Computed values

r²SCAN predicts that Ba₃Zn₈ (Immm) has a mean Bader charge (Ba) of 1.18 e and a mean Bader charge (Zn) of -0.44 e.